[HSE] Mn-for-W substitution in a freestanding 2H-phase WS2 monolayer (remark: may be a broken-symmetry spin state; such sites, shapes and spins missed their lab check): net magnetic moment from spin at q = +1 = 0.0 μ_B, net magnetic moment from spin at q = 0 = 1 μ_B, net magnetic moment from spin at q = -1 = 2 μ_B
[HSE] O vacancy with 2 N in place of 2 O beside it near the interface of amorphous HfO2 on amorphous In3GaZn2O8, depth in a-HfO2 = 0.1 Å, relative to interface 1 (remark: one site in one model; the defect moves or rebonds away from this site): integrated spin density in charge state +2 = 0.00 μ_B
[HSE] an adatom of W on free-standing monolayer h-BN (remark: such sites, shapes and spins missed their lab check): net magnetic moment from spin at q = -1 = 5 μ_B, shortest W–B interatomic distance at charge -1 = 2.43 angstrom, atomic charge of W by Bader partitioning, total charge -1 = -0.30 e
[HSE] defect complex of an oxygen vacancy and an added hydrogen atom near the a-HfO2/a-InGaZn4O7 heterointerface, depth in a-HfO2 = 1.0 Å, relative to interface 1 (remark: one site in one model; the passivant doesn't stay bonded at the defect; its depth differs with its charge): integrated spin density in charge state +3 = 0.00 μ_B, nearest-neighbor distance of the H atom, to O, charge state +3 = 0.983 angstrom, Q(H) from IAO analysis, charge state +3 = 0.36 e
[HSE] interstitial H near the interface of SiO2 on the polar faces of 4H-SiC (model 3), 5.0 Å into the 4H-SiC from interface 1, the Si face, (0001), of 4H-SiC against SiO2, bonded to 1 C + 1 Si at charge +1, bonded to 4 Si at charge -1 (remark: one site in one model): integrated spin density in charge state 0 = 1 μ_B, Q(H) from IAO analysis, charge state 0 = 0.01 e, largest Hirshfeld atomic magnetic moment, on H, in charge state 0 = 0.28 μ_B
[HSE] Sn-for-Se substitution in a freestanding 2H-phase MoSe2 monolayer (remark: such sites, shapes and spins missed their lab check): net magnetic moment from spin at q = -1 = 1 μ_B, shortest Sn–Mo interatomic distance at charge -1 = 2.89 angstrom, atomic charge of Sn by Bader partitioning, total charge -1 = 0.33 e, net magnetic moment from spin at q = -2 = 0.0 μ_B, shortest Sn–Mo interatomic distance at charge -2 = 2.85 angstrom, atomic charge of Sn by Bader partitioning, total charge -2 = 0.21 e
[HSE] O vacancy near the interface of monoclinic HfO2 with its (001) face on amorphous SiO2, d = 6.2 Å from interface 2 into a-SiO2, local coordination 2 × Si (remark: one site in one model): integrated spin density in charge state 0 = 0.00 μ_B, shortest Si···Si separation across the vacancy, charge state 0 = 2.42 angstrom
[HSE] an N dangling bond (backed by three Al) near the interface of Al2O3 on Al0.25Ga0.75N(0001), 1.3 Å into the Al0.25Ga0.75N from interface 2, the N face, (000-1), of Al0.25Ga0.75N against Al2O3 (remark: one site in one model): integrated spin density in charge state -1 = 0.00 μ_B, nearest-neighbor distance of the N atom, to Al, charge state -1 = 1.812 angstrom, Q(N) from IAO analysis, charge state -1 = -1.12 e
[HSE] O vacancy with 2 N in place of 2 O beside it near the interface of amorphous Al2O3 on amorphous InGaZn4O7, depth in a-Al2O3 = 0.2 Å, relative to interface 1 (remark: one site in one model): integrated spin density in charge state 0 = 0.00 μ_B
[HSE] interstitial hydrogen near the interface between amorphous Al2O3 and the underlying amorphous InGa3Zn2O8, distance to interface 2 = 3.0 Å, in a-InGa3Zn2O8, CN(O) = 1 at q = +1, CN(Ga) = 1 and CN(In) = 1 at q = -1 (remark: one site in one model): integrated spin density in charge state 0 = 1 μ_B, nearest-neighbor distance of the H atom, to Ga, charge state 0 = 1.536 angstrom, Q(H) from IAO analysis, charge state 0 = -0.19 e, largest Hirshfeld atomic magnetic moment, on O, in charge state 0 = 0.52 μ_B
[HSE] defect complex of an oxygen vacancy and an added nitrogen atom near the a-Al2O3/a-InGaZnO4 heterointerface, depth in a-InGaZnO4 = 1.6 Å, relative to interface 2 (remark: one site in one model): integrated spin density in charge state +2 = 1 μ_B, nearest-neighbor distance of the N atom, to O, charge state +2 = 1.358 angstrom, Q(N) from IAO analysis, charge state +2 = -0.65 e, largest Hirshfeld atomic magnetic moment, on N, in charge state +2 = 0.65 μ_B
[HSE] Zr on W's site beside O on Se's site in free-standing monolayer 2H-WSe2 (remark: the spin is unsure; such sites, shapes and spins missed their lab check): net magnetic moment from spin at q = +1 = 1 μ_B